First-principles data

oxygen interstitial defect in a-In-Zn-O, In/Zn = 1/2, mean across sites / r2SCAN + transition-state theory (remark: a learned potential made the glass; not checked against measurements; it may sooner change its charge at most sites; a lower hop is often missed) / decimal logarithm of the lowest-barrier hop rate per second for the O–O dimer bond shifting to another pair of O, charge 0, at 100 °C -0.3 / decimal logarithm of the lowest-barrier hop rate per second for the O–O dimer bond shifting to another pair of O, charge 0, at 250 °C 3.6 / decimal logarithm of the lowest-barrier hop rate per second for the O–O dimer bond shifting to another pair of O, charge 0, at 400 °C 5.8
interstitial O in a non-crystalline In-Ga-Zn mixed oxide (In:Ga:Zn = 2:1:1 by moles of metal), mean across sites / HSE06 (relaxed in HSE06) + transition-state theory with r2SCAN prefactors (remark: a learned potential made the glass; not checked against measurements; it may sooner change its charge at most sites; a lower hop is often missed; leaves out hops that are too fast for the theory, which lowers the mean) / decimal logarithm of the per-second rate at which the extra oxide ion moves on over the lowest barrier, charge -2, at 400 °C 6.0
O vacancy occupied by a single H atom in amorphous In-Ga-Zn-O (In:Ga:Zn = 4:1:1), mean across sites / HSE06 + transition-state theory with r2SCAN prefactors (remark: a learned potential made the glass; not checked against measurements; in r2SCAN it would probably ionise first at some sites) / log10(k/s⁻¹) for the lowest-barrier M–H → hydroxyl conversion at 100 °C, q = +1 -1.7
Cl on O's site in amorphous In-Ga-Zn oxide (In:Ga:Zn = 1:1:4), mean over sites / DD-PBE0 + transition-state theory with r2SCAN prefactors (remark: a learned potential made the glass; not checked against measurements; a lower hop is often missed; one hop doesn't show how mobile it is) / log10 of the Cl hopping rate in s⁻¹ over the lowest barrier, charge state +1, at 100 °C -5.2 / log10 of the Cl hopping rate in s⁻¹ over the lowest barrier, charge state +1, at 250 °C -0.1 / log10 of the Cl hopping rate in s⁻¹ over the lowest barrier, charge state +1, at 400 °C 2.8
an interstitial H2 molecule in amorphous In-Ga-Zn oxide (In:Ga:Zn = 2:2:1), mean over sites beside voids / HSE06 (relaxed in HSE06) + transition-state theory with r2SCAN prefactors (remark: a learned potential made the glass; not checked against measurements) / common logarithm of the H<sub>2</sub> jump rate over the lowest barrier, per second, 100 °C, charge state 0 4.0 / common logarithm of the H<sub>2</sub> jump rate over the lowest barrier, per second, 250 °C, charge state 0 6.5 / common logarithm of the H<sub>2</sub> jump rate over the lowest barrier, per second, 400 °C, charge state 0 7.9
low-density a-InGaZnO<sub>4</sub> (4.75 g/cm³) with interstitial O, mean across sites / HISS + transition-state theory with r2SCAN prefactors (remark: a learned potential made the glass; not checked against measurements; a lower hop is often missed) / decimal logarithm of the per-second rate at which the extra oxide ion moves on over the lowest barrier, charge -2, at 100 °C 2.4 / decimal logarithm of the per-second rate at which the extra oxide ion moves on over the lowest barrier, charge -2, at 250 °C 5.4 / decimal logarithm of the per-second rate at which the extra oxide ion moves on over the lowest barrier, charge -2, at 400 °C 7.1
interstitial H in a non-crystalline In-Ga-Mg mixed oxide (In:Ga:Mg = 1:1:1 by moles of metal), mean across sites / HISS + transition-state theory with r2SCAN prefactors (remark: a learned potential made the glass; not checked against measurements; only 9 of 18 sites gave a value; a larger cell would probably lower r2SCAN's barrier at some sites) / log10(k/s⁻¹) for the lowest-barrier M–H → hydroxyl conversion at 100 °C, q = -1 -3.9 / log10(k/s⁻¹) for the lowest-barrier M–H → hydroxyl conversion at 250 °C, q = -1 1.0 / log10(k/s⁻¹) for the lowest-barrier M–H → hydroxyl conversion at 400 °C, q = -1 3.7
F_O in amorphous In-Ga-Zn-O (In:Ga:Zn = 3:1:2), mean across sites / HSE06 + transition-state theory with r2SCAN prefactors (remark: a learned potential made the glass; not checked against measurements; a lower hop is often missed; one hop doesn't show how mobile it is) / log10 of the F hopping rate in s⁻¹ over the lowest barrier, charge state +1, at 100 °C -3.5 / log10 of the F hopping rate in s⁻¹ over the lowest barrier, charge state +1, at 250 °C 1.0 / log10 of the F hopping rate in s⁻¹ over the lowest barrier, charge state +1, at 400 °C 3.6
N<sub>2</sub> molecule at an interstitial site in amorphous InGaZnO with an In:Ga:Zn ratio of 1:1:2, averaged over sites bordering voids / HSE06 (relaxed in HSE06) + transition-state theory with r2SCAN prefactors (remark: a learned potential made the glass; not checked against measurements; a lower hop is often missed; one hop doesn't show how mobile it is) / common logarithm of the N<sub>2</sub> jump rate over the lowest barrier, per second, 100 °C, charge state 0 -13.9 / common logarithm of the N<sub>2</sub> jump rate over the lowest barrier, per second, 250 °C, charge state 0 -6.3 / common logarithm of the N<sub>2</sub> jump rate over the lowest barrier, per second, 400 °C, charge state 0 -2.0
interstitial F in a non-crystalline In-Ga-Zn mixed oxide (In:Ga:Zn = 2:1:3 by moles of metal), mean across sites / DD-PBE0 + transition-state theory with r2SCAN prefactors (remark: a learned potential made the glass; not checked against measurements; a lower hop is often missed; one hop doesn't show how mobile it is) / log10 of the F hopping rate in s⁻¹ over the lowest barrier, charge state -1, at 100 °C 0.3 / log10 of the F hopping rate in s⁻¹ over the lowest barrier, charge state -1, at 250 °C 3.9 / log10 of the F hopping rate in s⁻¹ over the lowest barrier, charge state -1, at 400 °C 5.9
hydrogen interstitial defect in a-In-Ti-O, In/Ti = 5/1, mean across sites / HISS + transition-state theory with r2SCAN prefactors (remark: a learned potential made the glass; not checked against measurements; only 5 of 18 sites gave a value) / log10(k/s⁻¹) for the lowest-barrier M–H → hydroxyl conversion at 100 °C, q = -1 0.5 / log10(k/s⁻¹) for the lowest-barrier M–H → hydroxyl conversion at 250 °C, q = -1 4.2 / log10(k/s⁻¹) for the lowest-barrier M–H → hydroxyl conversion at 400 °C, q = -1 6.2
interstitial H in amorphous In-Y oxide (In:Y = 5:1), mean over sites / DD-PBE0 + transition-state theory with r2SCAN prefactors (remark: a learned potential made the glass; not checked against measurements; only 4 of 12 sites gave a value; a larger cell would probably lower r2SCAN's barrier at some sites) / log10(k/s⁻¹) for the lowest-barrier M–H → hydroxyl conversion at 100 °C, q = -1 0.2 / log10(k/s⁻¹) for the lowest-barrier M–H → hydroxyl conversion at 250 °C, q = -1 4.0 / log10(k/s⁻¹) for the lowest-barrier M–H → hydroxyl conversion at 400 °C, q = -1 6.1